Simulation summary

| Formula | Case | Theory | Remark | Result |
|---|---|---|---|---|
| protolytic elimination of HBr from SiBr<sub>4</sub> + CH<sub>3</sub>SH to form SiBr<sub>3</sub>SCH<sub>3</sub> in the gas phase | - | r2SCAN-D4//ωB97X-D3(BJ) | - | molar reaction enthalpy Δ<sub>r</sub>H at T = 298 K 12.7 kJ mol⁻¹ |
| formation of PtO(CH<sub>2</sub>CHCH<sub>2</sub>)<sub>2</sub> and N<sub>2</sub> from Pt(CH<sub>2</sub>CHCH<sub>2</sub>)<sub>2</sub> and N<sub>2</sub>O by gas-phase O-atom transfer | - | ωB97M-V//ωB97X-D3(BJ) | this method missed its lab check on transition metals' reaction enthalpies; a species has a lower, rearranged form | molar reaction enthalpy Δ<sub>r</sub>H at T = 298 K 15.2 kJ mol⁻¹; Gibbs free energy of the products relative to the reactants at 100 °C and 1 bar 7.9 kJ mol⁻¹; Gibbs free energy of the products relative to the reactants at 200 °C and 1 bar 6.4 kJ mol⁻¹; Gibbs free energy of the products relative to the reactants at 300 °C and 1 bar 4.9 kJ mol⁻¹; Gibbs free energy of the products relative to the reactants at 400 °C and 1 bar 3.5 kJ mol⁻¹ |
| vapor-phase conversion of HfH<sub>2</sub>(CH<sub>3</sub>O)<sub>2</sub> and SiH<sub>4</sub> into HfH<sub>3</sub>(CH<sub>3</sub>O) and SiH<sub>3</sub>OCH<sub>3</sub> by exchange of ligands | - | CCSD(T)//ωB97X-D3(BJ) | not checked against measurements | molar reaction enthalpy Δ<sub>r</sub>H at T = 298 K 127.4 kJ mol⁻¹ |
| vapor-phase oxidative addition (OA) step Rh(CH<sub>2</sub>CHCH<sub>2</sub>)(CO) + HF → RhH(CH<sub>2</sub>CHCH<sub>2</sub>)F(CO) | - | CCSD(T)//ωB97X-D3(BJ) | the same calculation in ωB97M-V missed its lab check on transition metals' reaction enthalpies | molar reaction enthalpy Δ<sub>r</sub>H at T = 298 K -10.8 kJ mol⁻¹ |
| formation of CH<sub>3</sub>Si(CH<sub>3</sub>)<sub>2</sub>SiHCl<sub>2</sub> from SiH(CH<sub>3</sub>)<sub>3</sub> and SiCl<sub>2</sub> via gas-phase insertion | - | PBE0-D3(BJ)//ωB97X-D3(BJ) | - | molar reaction enthalpy Δ<sub>r</sub>H at T = 298 K -160.3 kJ mol⁻¹ |
| the gas-phase insertion MoI4 + SiH2 → Mo(SiH2I)I3 | - | ωB97M-V//ωB97X-D3(BJ) | this method missed its lab check on transition metals' reaction enthalpies; the bond is only partly broken in the product | molar reaction enthalpy Δ<sub>r</sub>H at T = 298 K -207.4 kJ mol⁻¹; Gibbs free energy of the products relative to the reactants at 100 °C and 1 bar -153.7 kJ mol⁻¹; Gibbs free energy of the products relative to the reactants at 200 °C and 1 bar -138.9 kJ mol⁻¹; Gibbs free energy of the products relative to the reactants at 300 °C and 1 bar -124.3 kJ mol⁻¹; Gibbs free energy of the products relative to the reactants at 400 °C and 1 bar -109.8 kJ mol⁻¹ |
| gas-phase oxidative addition CoCp(CO) + HBr → CoHCpBr(CO) | - | ωB97M-V//ωB97X-D3(BJ) | this method missed its lab check on transition metals' reaction enthalpies; a species has a lower, rearranged form | molar reaction enthalpy Δ<sub>r</sub>H at T = 298 K -71.0 kJ mol⁻¹; Gibbs free energy of the products relative to the reactants at 100 °C and 1 bar -10.3 kJ mol⁻¹; Gibbs free energy of the products relative to the reactants at 200 °C and 1 bar 6.2 kJ mol⁻¹; Gibbs free energy of the products relative to the reactants at 300 °C and 1 bar 22.7 kJ mol⁻¹; Gibbs free energy of the products relative to the reactants at 400 °C and 1 bar 39.1 kJ mol⁻¹ |
| protolytic elimination of HI from SiH<sub>2</sub>I<sub>2</sub> + (CH<sub>3</sub>)<sub>3</sub>CNH<sub>2</sub> to form SiH<sub>2</sub>INHC(CH<sub>3</sub>)<sub>3</sub> in the gas phase | - | CCSD(T)//ωB97X-D3(BJ) | - | molar reaction enthalpy Δ<sub>r</sub>H at T = 298 K 7.4 kJ mol⁻¹ |
| protolysis reaction MoF<sub>6</sub>(g) + CH<sub>3</sub>C(O)OH(g) → Mo(CH<sub>3</sub>C(O)O)F<sub>5</sub>(g) + HF(g) | - | r2SCAN-D4//ωB97X-D3(BJ) | the same calculation in ωB97M-V missed its lab check on transition metals' reaction enthalpies | molar reaction enthalpy Δ<sub>r</sub>H at T = 298 K 33.3 kJ mol⁻¹ |
| protolytic elimination of CH<sub>4</sub> from Ti(CH<sub>3</sub>)Cl<sub>3</sub> + HCOOH to form Ti(HCOO)Cl<sub>3</sub> in the gas phase | - | PBE0-D3(BJ)//ωB97X-D3(BJ) | the same calculation in ωB97M-V missed its lab check on transition metals' reaction enthalpies | molar reaction enthalpy Δ<sub>r</sub>H at T = 298 K -131.3 kJ mol⁻¹ |
| vapor-phase conversion of RuOF<sub>4</sub> and SiH<sub>2</sub>Cl<sub>2</sub> into RuH(O)F<sub>3</sub> and SiHCl<sub>2</sub>F by exchange of ligands | - | r2SCAN-D4//ωB97X-D3(BJ) | not checked against measurements; a species has a lower, rearranged form | molar reaction enthalpy Δ<sub>r</sub>H at T = 298 K -157.9 kJ mol⁻¹ |
| the gas-phase abstraction VCl4 + SiCl3 → VCl3 + SiCl4 | - | PBE0-D3(BJ)//ωB97X-D3(BJ) | the same calculation in ωB97M-V missed its lab check on transition metals' reaction enthalpies | molar reaction enthalpy Δ<sub>r</sub>H at T = 298 K -158.2 kJ mol⁻¹ |
| MoO₂I₂(g) + (CH₃)₂NNH₂(g) → MoO₂(CH₃N(CH₃)NH)I(g) + HI(g) | - | PW6B95-D3(BJ)//ωB97X-D3(BJ) | the same calculation in ωB97M-V missed its lab check on transition metals' reaction enthalpies | molar reaction enthalpy Δ<sub>r</sub>H at T = 298 K -1.4 kJ mol⁻¹ |
| the gas-phase ligand exchange Mo(CH2CHCH2)Cp(CO)2 + SiH2I2 → MoCpI(CO)2 + SiH2ICH2CHCH2 | - | r2SCAN-D4//ωB97X-D3(BJ) | not checked against measurements | molar reaction enthalpy Δ<sub>r</sub>H at T = 298 K 69.5 kJ mol⁻¹ |
| isolated-molecule (gas-phase) reaction Sc(N(CH<sub>3</sub>)<sub>2</sub>)3 + HCOOH → Sc(N(CH<sub>3</sub>)<sub>2</sub>)2(HCOO) + HN(CH<sub>3</sub>)<sub>2</sub> | - | r2SCAN-D4//ωB97X-D3(BJ) | the same calculation in ωB97M-V missed its lab check on transition metals' reaction enthalpies | molar reaction enthalpy Δ<sub>r</sub>H at T = 298 K -163.0 kJ mol⁻¹ |
| gas-phase abstraction Rh(EtCp)(chd) + Br → Rh(cyclo[CH2CHCHCHCHCH])(EtCp) + HBr | chd: 1,3-cyclohexadiene | PW6B95-D3(BJ)//ωB97X-D3(BJ) | the same calculation in ωB97M-V missed its lab check on transition metals' reaction enthalpies | molar reaction enthalpy Δ<sub>r</sub>H at T = 298 K -29.8 kJ mol⁻¹ |
| vapor-phase oxidative addition (OA) step Ru(CH<sub>2</sub>CHCH<sub>2</sub>)<sub>2</sub> + Si<sub>2</sub>H<sub>6</sub> → Ru(CH<sub>2</sub>CHCH<sub>2</sub>)<sub>2</sub>(SiH<sub>3</sub>)<sub>2</sub> | - | PBE0-D3(BJ)//ωB97X-D3(BJ) | the same calculation in ωB97M-V missed its lab check on transition metals' reaction enthalpies | molar reaction enthalpy Δ<sub>r</sub>H at T = 298 K -203.2 kJ mol⁻¹ |
| the gas-phase protolysis MoH2Cl3 + H2 → MoH3Cl2 + HCl | - | PBE0-D3(BJ)//ωB97X-D3(BJ) | the same calculation in ωB97M-V missed its lab check on transition metals' reaction enthalpies | molar reaction enthalpy Δ<sub>r</sub>H at T = 298 K 89.8 kJ mol⁻¹ |
| protolytic elimination of HF from GaF<sub>3</sub> + PH<sub>3</sub> to form Ga(PH<sub>2</sub>)F<sub>2</sub> in the gas phase | - | ωB97M-V//ωB97X-D3(BJ) | - | molar reaction enthalpy Δ<sub>r</sub>H at T = 298 K 9.5 kJ mol⁻¹; Gibbs free energy of the products relative to the reactants at 100 °C and 1 bar 6.1 kJ mol⁻¹; Gibbs free energy of the products relative to the reactants at 200 °C and 1 bar 5.1 kJ mol⁻¹; Gibbs free energy of the products relative to the reactants at 300 °C and 1 bar 4.0 kJ mol⁻¹; Gibbs free energy of the products relative to the reactants at 400 °C and 1 bar 2.7 kJ mol⁻¹ |
| the gas-phase ligand exchange ScBr3 + BCl3 → ScBr2Cl + BBrCl2 | - | CCSD(T)//ωB97X-D3(BJ) | not checked against measurements | molar reaction enthalpy Δ<sub>r</sub>H at T = 298 K 11.6 kJ mol⁻¹ |
| the gas-phase ligand exchange SiHCl3 + In(CH3)3 → SiCl3CH3 + InH(CH3)2 | - | PBE0-D3(BJ)//ωB97X-D3(BJ) | not checked against measurements | molar reaction enthalpy Δ<sub>r</sub>H at T = 298 K -45.0 kJ mol⁻¹ |
| the gas-phase protolysis Zr(NH2)3Cl + NH3 → Zr(NH2)4 + HCl | - | ωB97M-V//ωB97X-D3(BJ) | this method missed its lab check on transition metals' reaction enthalpies | molar reaction enthalpy Δ<sub>r</sub>H at T = 298 K 111.1 kJ mol⁻¹; Gibbs free energy of the products relative to the reactants at 100 °C and 1 bar 109.3 kJ mol⁻¹; Gibbs free energy of the products relative to the reactants at 200 °C and 1 bar 108.5 kJ mol⁻¹; Gibbs free energy of the products relative to the reactants at 300 °C and 1 bar 107.5 kJ mol⁻¹; Gibbs free energy of the products relative to the reactants at 400 °C and 1 bar 106.4 kJ mol⁻¹ |
| gas-phase protolysis RuCp2 + PH3 → Ru(PH2)Cp + CpH | - | PW6B95-D3(BJ)//ωB97X-D3(BJ) | the same calculation in ωB97M-V missed its lab check on transition metals' reaction enthalpies | molar reaction enthalpy Δ<sub>r</sub>H at T = 298 K 252.1 kJ mol⁻¹ |
| vapor-phase oxidative addition (OA) step Co(CO)<sub>3</sub> + CH<sub>3</sub>OH → CoH(CH<sub>3</sub>O)(CO)<sub>3</sub> | - | r2SCAN-D4//ωB97X-D3(BJ) | the same calculation in ωB97M-V missed its lab check on transition metals' reaction enthalpies; the path may end in a higher isomer of the product | molar reaction enthalpy Δ<sub>r</sub>H at T = 298 K 11.7 kJ mol⁻¹ |